Relaxed structures from a DFT study of interstitial H near the interface of amorphous HfO2 on monolayer WS2

They can include metastable forms and reference structures, such as a clean host or a free molecule. Learned potentials proposed many of the starting structures, and made any amorphous part.

A periodic cell (H17Hf92O192S64W32, charge -1), relaxed in HSE06+D3(BJ):
397
Lattice="12.6809 10.9819 0 -12.6808 10.9819 0 0 0 19.6542" pbc="T T T"
S 1.41 1.387 1.528
S -3.344 4.123 1.523
S -0.17 4.125 1.523
S -4.947 6.885 1.52
S -1.762 6.868 1.501
S 1.414 6.874 1.519
S 7.73 6.876 1.506
S -9.674 9.636 1.528
S -6.523 9.629 1.547
S -3.346 9.638 1.523
S -0.163 9.632 1.497
S 3.002 9.637 1.527
S 6.148 9.633 1.542
S 9.333 9.642 1.522
S -8.116 12.375 1.536
S -4.944 12.366 1.509
S -1.751 12.375 1.53
S 1.414 12.372 1.53
S 4.564 12.377 1.539
S 7.728 12.372 1.515
S 10.923 12.376 1.533
S -6.533 15.11 1.524
S -3.341 15.099 1.513
S -0.163 15.105 1.52
S 6.148 15.117 1.531
S -1.757 17.846 1.491
S 1.42 17.858 1.519
S -0.158 20.613 1.493
S 2.987 4.13 1.552
S 4.555 6.893 1.555
S 2.991 15.114 1.556
S 4.561 17.879 1.56
W -1.753 8.709 3.042
W -3.355 16.94 3.043
W -1.746 19.683 3.032
W -0.175 0.462 3.069
W -1.76 3.225 3.081
W 1.402 3.212 3.093
W -6.521 5.969 3.082
W -3.356 5.964 3.055
W -0.175 5.962 3.063
W 2.986 5.963 3.093
W 6.157 5.963 3.072
W -8.104 8.72 3.098
W -4.93 8.712 3.077
W 1.41 8.707 3.059
W 4.573 8.716 3.095
W 7.738 8.703 3.06
W -0.171 11.447 3.071
W -9.696 11.458 3.09
W -6.523 11.459 3.079
W -3.351 11.456 3.061
W 2.985 11.459 3.092
W 6.153 11.459 3.085
W 9.32 11.463 3.063
W -8.104 14.201 3.091
W -4.935 14.2 3.06
W -1.758 14.208 3.076
W 1.405 14.195 3.096
W 4.577 14.202 3.096
W 7.741 14.203 3.065
W -0.172 16.944 3.058
W 2.99 16.948 3.095
W 1.413 19.69 3.061
S 1.385 1.373 4.628
S -3.355 4.142 4.619
S -0.181 4.147 4.629
S 2.993 4.132 4.647
S -4.926 6.884 4.622
S -1.776 6.88 4.588
S 1.399 6.884 4.626
S 4.583 6.876 4.637
S 7.753 6.875 4.607
S -9.701 9.624 4.636
S -6.506 9.632 4.644
S -3.33 9.617 4.605
S -0.171 9.605 4.595
S 2.978 9.62 4.635
S 6.171 9.623 4.638
S 9.344 9.599 4.569
S -8.105 12.371 4.642
S -4.928 12.37 4.604
S -1.773 12.367 4.617
S 1.388 12.357 4.634
S 4.573 12.369 4.645
S 7.74 12.378 4.623
S 10.9 12.361 4.618
S -6.507 15.118 4.624
S -3.354 15.125 4.615
S -0.182 15.133 4.627
S 6.171 15.122 4.63
S -1.776 17.856 4.582
S 1.4 17.866 4.625
S 4.583 17.865 4.643
S -0.173 20.584 4.593
S 2.995 15.118 4.651
H 9.047 10.086 6.696
H -1.411 7.457 6.925
H -1.327 18.346 6.957
H -5.258 13.359 7.122
H -3.675 3.393 7.178
O -0.804 10.581 7.247
H -4.325 11.495 7.247
O -10.277 12.972 7.248
O 2.568 13.005 7.23
O 11.871 10.641 7.285
O -0.426 13.556 7.272
O -0.668 2.572 7.363
H 6.224 5.475 7.376
O -0.557 7.505 7.362
O 9.129 10.769 7.365
O -3.499 11.009 7.352
O -0.47 18.481 7.371
O 6.672 6.317 7.531
H 6.36 16.412 7.485
O 1.501 4.768 7.6
O -5.953 6.317 7.607
O 3.555 6.692 7.615
Hf -1.791 12.235 7.64
Hf 10.7 12.16 7.571
O 1.683 15.765 7.64
O 3.672 17.63 7.635
H -4.058 13.686 7.654
O -7.565 14.972 7.739
O 4.301 9.792 7.843
O 5.381 14.865 7.787
O -8.412 9.771 7.852
O 8.92 13.767 7.925
O -10.813 9.73 7.966
O 1.891 9.774 7.994
O -3.149 13.836 8.033
Hf 3.448 4.838 8.301
Hf -9.695 11.448 8.337
Hf 3.107 11.487 8.335
O -7.67 12.048 8.312
O 5.183 12.06 8.278
Hf 1.158 13.861 8.346
Hf 3.669 15.748 8.288
Hf 0.998 2.849 8.363
O -1.734 4.994 8.359
Hf -0.058 9.266 8.425
O -1.572 16.056 8.387
Hf -0.064 20.253 8.435
O -5.135 9.03 8.488
O 7.552 8.976 8.49
Hf 0.029 5.824 8.584
Hf -6.445 13.621 8.603
Hf 0.189 16.814 8.611
Hf -9.426 8.206 8.679
Hf 3.217 8.254 8.676
Hf 6.598 13.56 8.681
Hf -6.751 10.209 8.893
Hf 5.97 10.205 8.872
O 1.264 7.508 9.094
O 1.31 18.508 9.129
Hf 7.19 7.045 9.23
O 1.001 1.109 9.329
Hf -5.477 7.118 9.292
O -5.248 11.649 9.264
O 7.498 11.64 9.28
O 1.085 12.116 9.307
O -2.01 8.815 9.406
Hf 9.088 10.038 9.43
Hf -3.565 10.109 9.384
O -3.605 17.383 9.418
O -1.995 19.794 9.406
O -3.609 6.411 9.481
O -2.062 11.613 9.526
O 10.452 11.681 9.467
O -5.192 15.246 9.486
Hf -3.041 15.353 9.521
O 2.915 3.249 9.598
O -7.391 8.104 9.618
O 5.285 8.081 9.591
O 3.057 14.204 9.582
O 7.477 15.327 9.597
Hf -3.097 4.391 9.659
O 0.519 4.27 9.897
O 0.677 15.236 9.956
O 3.641 5.591 10.192
O 3.678 16.579 10.165
O -9.568 11.135 10.349
O 3.171 11.142 10.341
O 0.432 9.709 10.38
O 0.421 20.682 10.386
O -0.513 6.548 10.473
O 5.947 13.506 10.548
O -0.473 17.523 10.483
O -1.589 3.181 10.623
O -6.78 13.516 10.605
O -1.54 14.166 10.572
O 3.056 8.287 10.799
O -6.942 10.58 10.814
O 5.787 10.556 10.805
O 3.065 19.269 10.823
O 8.444 8.52 10.863
O -4.25 8.551 10.853
Hf -2.478 18.291 10.938
O 6.492 6.172 11.02
Hf -2.487 7.353 10.952
O -6.19 6.222 11.086
O -4.121 13.627 11.101
O 8.547 13.607 11.062
Hf 0.862 7.944 11.198
Hf -11.531 11.499 11.226
Hf 1.166 11.505 11.201
Hf 0.874 18.925 11.227
Hf 4.633 6.956 11.316
O -3.796 10.931 11.3
O 8.867 10.906 11.339
Hf -2.368 12.557 11.339
O -2.432 5.338 11.409
Hf -5.583 12.057 11.405
Hf 10.293 12.533 11.353
Hf 2.892 15.001 11.435
O -2.422 16.303 11.375
Hf 4.616 17.933 11.355
Hf 2.958 3.993 11.478
Hf 7.094 12.041 11.455
Hf -5.798 15.111 11.521
Hf 6.82 15.137 11.575
Hf -0.491 15.651 11.636
Hf -0.495 4.672 11.66
Hf -8.671 10.172 11.886
Hf 4.034 10.169 11.877
O 1.506 5.396 11.993
O 1.503 16.451 12.002
O 1.792 2.3 12.118
O -1.054 8.263 12.142
O 1.795 13.294 12.098
O -1.068 19.23 12.14
O -0.652 0.762 12.237
O -0.62 11.765 12.239
O 4.899 4.295 12.289
O 4.857 15.289 12.271
O -7.45 8.598 12.512
O 5.248 8.582 12.499
O -10.638 10.231 12.524
O 2.07 10.242 12.505
Hf -4.413 9.309 12.766
Hf 8.263 9.29 12.777
O -3.409 7.404 13.001
O 1.511 7.879 13.05
O -3.411 18.372 13.007
O -4.509 4.686 13.054
O -8.18 11.576 13.113
O 4.549 11.593 13.07
O -5.828 13.409 13.074
O 6.841 13.422 13.065
O -4.497 15.668 13.057
O 1.506 18.871 13.085
O 3.764 6.557 13.162
O -5.554 10.877 13.161
O 7.141 10.876 13.207
O 3.767 17.545 13.208
O -2.852 12.674 13.329
O 9.802 12.675 13.33
O -0.372 3.583 13.393
O -0.365 14.585 13.381
O -2.723 9.835 13.538
O 9.947 9.83 13.552
O 2.806 4.018 13.7
O -0.485 6.156 13.671
O 2.779 15.019 13.683
O -0.485 17.156 13.712
Hf 1.803 6.073 14.003
Hf 1.78 17.059 14.026
Hf -1.624 7.95 14.069
Hf 1.328 13.588 14.15
Hf -1.633 18.933 14.069
Hf 1.332 2.6 14.163
O -6.655 5.98 14.224
O 6.035 5.973 14.216
Hf -1.487 11.346 14.156
Hf 11.177 11.344 14.171
Hf -4.137 14.002 14.284
Hf 8.539 14.014 14.3
Hf 4.664 4.476 14.446
Hf -4.617 6.299 14.416
Hf -7.63 7.785 14.367
Hf 5.037 7.753 14.353
O -5.475 8.328 14.413
O 7.198 8.323 14.419
Hf 1.615 9.45 14.397
Hf -6.771 11.881 14.442
Hf -4.614 17.267 14.419
Hf 1.604 20.433 14.427
Hf 5.902 11.887 14.463
Hf 4.63 15.483 14.454
O -0.419 9.582 14.556
O -0.432 20.572 14.564
O -10.977 11.523 14.702
O 1.712 11.525 14.682
O 3.572 9.106 14.848
O -9.122 9.096 14.877
O -2.669 6.192 15.149
O 4.798 13.511 15.141
Hf -1.102 4.79 15.188
O -7.872 13.497 15.151
Hf -1.11 15.775 15.208
O -2.667 17.185 15.166
O 0.957 4.56 15.334
O 0.944 15.538 15.346
O -0.233 1.77 15.371
O 1.379 7.533 15.393
O -0.227 12.751 15.361
O 1.354 18.519 15.424
O -2.488 3.29 15.472
O -4.852 4.549 15.531
O 3.457 5.826 15.486
O -2.485 14.267 15.473
O -4.847 15.52 15.532
O 3.416 16.783 15.52
O -5.137 12.776 15.553
O 7.533 12.787 15.554
O -6.948 10.288 15.665
O 5.72 10.309 15.687
O -2.478 11.523 15.834
O 10.191 11.533 15.845
O -2.716 8.716 15.901
O 9.957 8.723 15.915
O 2.277 2.594 16.126
O 2.278 13.58 16.117
O -0.678 6.535 16.447
O -7.429 7.811 16.399
O 5.252 7.814 16.383
O 7.858 6.947 16.507
O -4.819 6.952 16.501
O -0.685 17.494 16.507
Hf -5.601 8.915 16.61
Hf 7.08 8.909 16.605
O -7.374 15.499 16.613
O 5.299 15.504 16.615
O -11.027 9.677 16.684
O 1.665 9.674 16.655
Hf -11.384 11.711 16.744
Hf 1.302 11.709 16.726
Hf -8.781 9.507 16.881
Hf 3.907 9.512 16.861
Hf -1.446 2.097 17.058
Hf -2.486 7.123 17.131
Hf -1.442 13.069 17.051
Hf -8.427 13.446 17.108
Hf 4.248 13.452 17.104
Hf -2.494 18.11 17.146
O -0.834 4.084 17.171
O -4.585 10.525 17.193
O 8.088 10.529 17.195
O -0.836 15.049 17.184
Hf 1.243 3.987 17.306
Hf -5.466 5.084 17.347
Hf 0.85 7.726 17.26
O -9.324 11.521 17.319
O 3.358 11.522 17.307
Hf 1.24 14.964 17.312
Hf -5.462 16.058 17.348
Hf 0.839 18.701 17.291
Hf -2.4 10.188 17.374
Hf 10.272 10.192 17.387
O -0.591 11.113 17.427
O 12.079 11.125 17.439
Hf 3.821 5.987 17.456
Hf -4.914 12.546 17.517
Hf 7.76 12.548 17.52
Hf 3.812 16.963 17.477
O 3.077 7.914 17.816
O 3.073 18.893 17.836
O 1.653 5.921 17.865
O -6.861 12.558 17.928
O 5.815 12.568 17.929
O 1.652 16.896 17.892
O 0.567 2.223 18.034
O -1.041 8.461 17.952
O 0.576 13.192 18.026
O -1.054 19.458 17.965
O 3.267 4 18.056
O 3.264 14.972 18.069
O -3.498 5.67 18.246
O -7.025 9.48 18.162
O 5.654 9.459 18.161
O -2.919 12.261 18.208
O 9.753 12.272 18.216
O -4.84 14.424 18.158
O 7.837 14.43 18.154
O -3.673 8.521 18.289
O 8.989 8.525 18.296
O -3.502 16.651 18.256
O -6.999 6.074 18.547
O 5.68 6.079 18.537
H 5.84 10.333 18.524
H -6.846 10.362 18.511
H -3.131 4.887 18.662
H -3.131 15.869 18.67
H -6.841 6.829 19.116
H 5.837 6.841 19.097
H -3.772 8.387 19.232
H 8.875 8.38 19.236
